First-principles data

With r²SCAN+SOC, we obtain for cubic TiMn$_2$Fe in #216 a magnetic polarization J (spin only) of 0.44 T.